With r2SCAN+rVV10, we obtain for tetragonal K2BaSnTe4 (space group I-42m, No. 121) a net magnetic moment μ of 0.0 μ_B/atom.

With r²SCAN, we obtain for rhombohedral Cr3Ti2CN4 (space group R-3m, No. 166) a volume per atom of 9 Å³/atom.

With r²SCAN, we obtain for Zr2Tc (space group I4/mmm) a mass density of 7.84 g/cm³, a cohesion energy of 6.17 eV per atom and a N(E_F) of 0.587 per eV per atom.

With r²SCAN, we obtain for monoclinic VMnCo3Sn (space group C2/m, No. 12) a computed E_g of 0.0 eV.

With PBEsol with the coupling to phonons, we obtain for rhombohedral RaNbO3 (space group R-3m, No. 166) a Sommerfeld constant γ of 3.02 mJ/(mol K²).

With r2SCAN, of the electrons alone, at long wavelengths, we obtain for tetragonal Li2PbSiO4 (space group I-42m, No. 121) a refractive index n of 2.013 and a birefringence of 0.021.

Calculations on hexagonal Sm3CuSnS7 (space group P63, No. 173) with r2SCAN, of the electrons alone, at long wavelengths yield a refractive index n of 2.661 and a birefringence of 0.041.

Calculations on trigonal SrCdBiH (space group P-3m1, No. 164) (element: Sr) with PBEsol, harmonic yield a lowest ω_opt(Γ) (PBEsol, negative if imaginary) of 45 cm-1, a highest Γ-point phonon frequency without LO-TO splitting (PBEsol) of 1250 cm-1, a min ω_ph(q) over cell-doubling q (PBEsol, < 0 if imaginary) of 21 cm-1, a largest imaginary phonon frequency from PBEsol (shown as negative, 0 if none) of 0 cm-1, a PBEsol highest phonon frequency ω_max of 1255 cm-1 and a ⟨ω_ph⟩ from PBEsol of 257 cm-1.

Calculations on tetragonal RbSn2IBr4 (space group I4/mcm, No. 140) with r2SCAN+rVV10 yield a mass density of 4.62 g/cm³, an energy above the lowest-energy combination of other phases of 28 meV per atom and a cohesion energy of 2.96 eV per atom.

With r²SCAN, we obtain for orthorhombic Ca2Pt2Cd (space group Immm, No. 71) a mean imaginary relative permittivity ε″ due to interband transitions in the 800–2500 nm range of 16.6, a mean absorption cross section per unit volume of a small sphere in water at wavelengths from 700 to 1350 nm of 10.0 μm² per μm³ and a mean absorption cross section per unit volume of a small sphere in water at wavelengths from 400 to 700 nm of 20.8 μm² per μm³.

With HSE, we obtain for cubic ordered LaAs0.25P0.75 (space group Pm-3m, No. 221) a computed E_g of 0.1 eV.

As measured, AgSbSe2 (Fm-3m) has a formation enthalpy of -91 kJ/mol (298 K, EMF). With r²SCAN, we obtain for AgSbSe2 (space group C2/c) an E_f of -0.2 eV per atom.